Computed values

Within transition-state theory on r2SCAN+rVV10, the reaction Mo(CO)6 → Mo(CO)5* + CO* at a full inhibitor layer of butylamine (bound by BuNH2 → C4H10N* + ½ H2; 6.1 per nm²), less one molecule per cell, on bare W(110) surface (surface cell area 1.48 nm², p = 10 Pa) (remark: not checked against measurements; from a constrained structure, not a true saddle; the inhibitors move aside, over an unknown barrier; the top may be a constrained point on the way into the layer; with estimated vibrations) is found to have a log10(r_net / s⁻¹) per site at 150 °C, competing reactions neglected of -30.2, a log10(r_net / s⁻¹) per site at 250 °C, competing reactions neglected of -24.8 and a log10(r_net / s⁻¹) per site at 350 °C, competing reactions neglected of -21.2.
Within transition-state theory on rev-vdW-DF2//r2SCAN+rVV10, the reaction SiH2(NEt2)2 → C8H21N2Si* + H* (by C-H scission; SiH2(NEt2)2 = bis(diethylamino)silane) on bare Cu(111) (1.48 nm² cell, gas at 10 Pa) (remark: this method missed its lab check on sticking probabilities; assumes that the H is carried off; with estimated vibrations) is found to have a log10(r_net / s⁻¹) per site at 150 °C, competing reactions neglected of 1.7, a log10(r_net / s⁻¹) per site at 250 °C, competing reactions neglected of 0.8, a log10(r_net / s⁻¹) per site at 350 °C, competing reactions neglected of 0.3 and a log10(r_net / s⁻¹) per site at 450 °C, competing reactions neglected of -0.1.
The reaction O-H* + Hf(NMe2)4 → O-Hf(NMe2)3* + HNMe2 (Hf(NMe2)4 = tetrakis(dimethylamido)hafnium) at a full inhibitor layer of aniline (bound by aniline + OH* → C6H6N* + H2O; 4.5 per nm²), less one molecule per cell, on amorphous Al₂O₃ film surface with an areal OH density of 7.2/nm² (surface cell area 1.11 nm², p = 10 Pa) was studied in transition-state theory on HSE06-D3(BJ)//r2SCAN+rVV10 (remark: not checked against measurements; from a constrained structure, not a true saddle; one patch of a glass that a learned potential made; the final products' energy is unknown; the slab has a lower form; with estimated vibrations), where its log10(r_net / s⁻¹) per site at 150 °C, competing reactions neglected equals -51.6, its log10(r_net / s⁻¹) per site at 250 °C, competing reactions neglected equals -43.0 and its log10(r_net / s⁻¹) per site at 350 °C, competing reactions neglected equals -37.1.
The reaction O-H* + Ru(tmm)(CO)3 → O-Ru(CO)3(tmm·H)* (Ru(tmm)(CO)3 = tricarbonyl(trimethylenemethane)ruthenium) at a full inhibitor layer of acetylacetone (enol) (bound by Hacac + OH* → C5H7O2* + H2O; 3.1 per nm²) on amorphous Ta2O5 with 4.7 OH per nm² (1.27 nm² cell, gas at 10 Pa) was studied in transition-state theory on HSE06-D3(BJ)//r2SCAN+rVV10 (remark: not checked against measurements; one patch of a glass that a learned potential made; the product can fall back, so it assumes a further step that takes 1 s; the slab has a lower form; with estimated vibrations), where its log10(r_net / s⁻¹) per site at 150 °C, competing reactions neglected equals -16.4, its log10(r_net / s⁻¹) per site at 250 °C, competing reactions neglected equals -16.0 and its log10(r_net / s⁻¹) per site at 350 °C, competing reactions neglected equals -15.7.
Within transition-state theory on HSE06-D3(BJ)//r2SCAN+rVV10, the reaction Hf(NMe2)4 → HfC8H24N4(H)* (in which the surface's O-H bond parts, with what it took from the surface in brackets; Hf(NMe2)4 = tetrakis(dimethylamido)hafnium) on amorphous HfO2 with 6.7 OH per nm² (1.19 nm² cell, gas at 10 Pa) (remark: r2SCAN+rVV10 missed its lab check on sticking probabilities; from a constrained structure, not a true saddle; includes a rearrangement of the surface; one patch of a glass that a learned potential made; the product can fall back, so it assumes a further step that takes 1 s; with estimated vibrations) is found to have a log10(r_net / s⁻¹) per site at 150 °C, competing reactions neglected of 4.1, a log10(r_net / s⁻¹) per site at 250 °C, competing reactions neglected of 4.1, a log10(r_net / s⁻¹) per site at 350 °C, competing reactions neglected of 2.4 and a log10(r_net / s⁻¹) per site at 450 °C, competing reactions neglected of -0.8.
The reaction hexyne → C6H10* (in which the surface's Si-Si bond parts; hexyne = 3-hexyne) on H-passivated Si(100)-2×1 with each dimer atom bonded to one H (surface cell area 1.18 nm², p = 10 Pa) was studied in transition-state theory on optB88-vdW//r2SCAN+rVV10 (remark: r2SCAN+rVV10 missed its lab check on sticking probabilities; with estimated vibrations), where its log10(r_net / s⁻¹) per site at 150 °C, competing reactions neglected equals -16.6, its log10(r_net / s⁻¹) per site at 250 °C, competing reactions neglected equals -13.6, its log10(r_net / s⁻¹) per site at 350 °C, competing reactions neglected equals -11.5 and its log10(r_net / s⁻¹) per site at 450 °C, competing reactions neglected equals -10.0.
The reaction C4H10N* → C4H9N + H* at a full inhibitor layer of butylamine (bound by BuNH2 → C4H10N* + ½ H2; 5.9 per nm²) on bare Mo(110) surface (1.54 nm² surface unit cell) was studied in transition-state theory on r2SCAN+rVV10 (remark: this method missed its lab check on layers' densities and losses; a lower path may exist; the loss may only thin the layer), where its log10(r_net / s⁻¹) per site at 150 °C, competing reactions neglected equals -6.7, its log10(r_net / s⁻¹) per site at 250 °C, competing reactions neglected equals -1.7, its log10(r_net / s⁻¹) per site at 350 °C, competing reactions neglected equals 1.7 and its log10(r_net / s⁻¹) per site at 450 °C, competing reactions neglected equals 4.1.
Within transition-state theory on ωB97M-V//r2SCAN+rVV10, the reaction RuO2(OH)(μ-O)* + H2 → RuHO2(μ-O)* + H2O on methylated amorphous SiO2 (a model of SiOCH), with 2.8 Si-CH3 and 1.4 OH per nm², carrying the product of C-H* + RuO4 → C-(RuO4·H)* (surface cell area 1.45 nm², p = 10 Pa) (remark: not checked against measurements; one patch of a glass that a learned potential made; the slab may have a lower form; with estimated vibrations) is found to have a log10(r_net / s⁻¹) per site at 150 °C, competing reactions neglected of -15.3, a log10(r_net / s⁻¹) per site at 250 °C, competing reactions neglected of -11.8, a log10(r_net / s⁻¹) per site at 350 °C, competing reactions neglected of -9.5 and a log10(r_net / s⁻¹) per site at 450 °C, competing reactions neglected of -7.8.
The reaction RuO4 → RuO3* + O* at a full inhibitor layer of 3-hexyne (bound by hexyne → C6H9* + ½ H2; 3.2 per nm²) on bare Ru(0001) surface (surface cell area 1.57 nm², p = 10 Pa) was studied in transition-state theory on r2SCAN+rVV10 (remark: not checked against measurements; from a constrained structure, not a true saddle; the adsorbed precursor is ionized, so this holds only at about one per cell; the top may be a constrained point on the way into the layer; with estimated vibrations), where its log10(r_net / s⁻¹) per site at 150 °C, competing reactions neglected equals 4.3, its log10(r_net / s⁻¹) per site at 250 °C, competing reactions neglected equals 4.3 and its log10(r_net / s⁻¹) per site at 350 °C, competing reactions neglected equals 4.2.
Within transition-state theory on optB88-vdW//r2SCAN+rVV10, the reaction O-H* + Hf(MeCp)2Me2 → O-Hf(MeCp)2Me* + CH4 (Hf(MeCp)2Me2 = dimethylbis(methylcyclopentadienyl)hafnium) on hydroxylated m-ZrO₂(-111) with 4.5 bridging OH/nm² (surface cell area 1.33 nm², p = 10 Pa) (remark: r2SCAN+rVV10 missed its lab check on sticking probabilities; a lower path may exist) is found to have a log10(r_net / s⁻¹) per site at 150 °C, competing reactions neglected of 4.1, a log10(r_net / s⁻¹) per site at 250 °C, competing reactions neglected of 3.8, a log10(r_net / s⁻¹) per site at 350 °C, competing reactions neglected of 3.1 and a log10(r_net / s⁻¹) per site at 450 °C, competing reactions neglected of 2.4.
Within transition-state theory on HSE06-D3(BJ)//r2SCAN+rVV10, the reaction [CHO2]* + Ru(tmm)(CO)3 → [CHO2]Ru(tmm)(CO)2* + CO (Ru(tmm)(CO)3 = tricarbonyl(trimethylenemethane)ruthenium) at a full inhibitor layer of HCOOH (bound by HCOOH + NH2* → CHO2* + NH3; 4.3 per nm²), less one molecule per cell, on amorphous Si3N4 with 4.3 NH2 and 4.3 NH per nm² (1.16 nm² cell, gas at 10 Pa) (remark: not checked against measurements; its edge-sharing tetrahedra may be unusually reactive; one patch of a glass that a learned potential made; the slab has a lower form; with estimated vibrations) is found to have a log10(r_net / s⁻¹) per site at 150 °C, competing reactions neglected of -13.1, a log10(r_net / s⁻¹) per site at 250 °C, competing reactions neglected of -10.7 and a log10(r_net / s⁻¹) per site at 350 °C, competing reactions neglected of -9.0.
The reaction aniline → C6H6N* + H* (by C-H scission) on bare Rh(111) surface (surface cell area 0.99 nm², p = 10 Pa) was studied in transition-state theory on rev-vdW-DF2//r2SCAN+rVV10 (remark: this method missed its lab check on sticking probabilities; assumes that the H is carried off; its electronic state is in doubt; r2SCAN+rVV10's magnetism here may be an artefact; with estimated vibrations), where its log10(r_net / s⁻¹) per site at 150 °C, competing reactions neglected equals 1.1, its log10(r_net / s⁻¹) per site at 250 °C, competing reactions neglected equals 3.4, its log10(r_net / s⁻¹) per site at 350 °C, competing reactions neglected equals 4.3 and its log10(r_net / s⁻¹) per site at 450 °C, competing reactions neglected equals 4.3.
Within transition-state theory on HSE06-D3(BJ)//r2SCAN+rVV10, the reaction [C4H9O3P]H* + Hf(NMe2)4 → [C4H9O3P]Hf(NMe2)3* + HNMe2 (Hf(NMe2)4 = tetrakis(dimethylamido)hafnium) at a full inhibitor layer of butylphosphonic acid (bound by BuPO3H2 + OH* → PC4H10O3* + H2O; 5.6 per nm²), less one molecule per cell, on Cu2O(100) with 5.6 bridging OH per nm² (a model of copper's native oxide) (1.43 nm² cell, gas at 10 Pa) (remark: not checked against measurements; a higher saddle may lie on the way; a surface atom is drawn up, over an unknown barrier; from a constrained structure, not a true saddle; includes a rearrangement of the surface; its electronic state is in doubt; other bonds change too; the reference layer relaxed to a lower form; the top may be a constrained point on the way into the layer; with estimated vibrations) is found to have a log10(r_net / s⁻¹) per site at 150 °C, competing reactions neglected of -31.9, a log10(r_net / s⁻¹) per site at 250 °C, competing reactions neglected of -26.8 and a log10(r_net / s⁻¹) per site at 350 °C, competing reactions neglected of -23.3.
Within transition-state theory on rev-vdW-DF2//r2SCAN+rVV10, the reaction F* + HfCl4 → Cl* + HfFCl3 on (111) face of TiN with a complete fluorine adlayer in the bulk-continuation nitrogen sites (surface cell area 0.93 nm², p = 10 Pa) (remark: this method missed its lab check on sticking probabilities) is found to have a log10(r_net / s⁻¹) per site at 150 °C, competing reactions neglected of -11.1, a log10(r_net / s⁻¹) per site at 250 °C, competing reactions neglected of -9.1, a log10(r_net / s⁻¹) per site at 350 °C, competing reactions neglected of -7.7 and a log10(r_net / s⁻¹) per site at 450 °C, competing reactions neglected of -6.7.
The reaction [C4H12NSi]* + Ru(tmm)(CO)3 → [C4H12NSi]Ru(tmm)(CO)2* + CO (Ru(tmm)(CO)3 = tricarbonyl(trimethylenemethane)ruthenium) at a full inhibitor layer of bis(dimethylamino)dimethylsilane (bound by SiMe2(NMe2)2 + H* → SiC4H12N* + C2H7N; 2.0 per nm²) on amorphous TiO₂ film surface with an areal OH density of 4.1/nm² (surface cell area 1.46 nm², p = 10 Pa) was studied in transition-state theory on optB88-vdW//r2SCAN+rVV10 (remark: not checked against measurements; an unconfirmed saddle; one patch of a glass that a learned potential made; with estimated vibrations), where its log10(r_net / s⁻¹) per site at 150 °C, competing reactions neglected equals -14.3, its log10(r_net / s⁻¹) per site at 250 °C, competing reactions neglected equals -11.8 and its log10(r_net / s⁻¹) per site at 350 °C, competing reactions neglected equals -10.1.
The reaction [C6H5N]H* + MoO2Cl2 → [C6H5N]MoO2Cl* + HCl at a full inhibitor layer of aniline (bound by aniline → C6H6N* + ½ H2; 2.0 per nm²) on bare Co(0001) surface (surface cell area 1.47 nm², p = 10 Pa) was studied in transition-state theory on rev-vdW-DF2//r2SCAN+rVV10 (remark: not checked against measurements; from a constrained structure, not a true saddle; the separated products may be too high; with estimated vibrations), where its log10(r_net / s⁻¹) per site at 250 °C, competing reactions neglected equals 4.1, its log10(r_net / s⁻¹) per site at 400 °C, competing reactions neglected equals 3.5 and its log10(r_net / s⁻¹) per site at 550 °C, competing reactions neglected equals 2.9.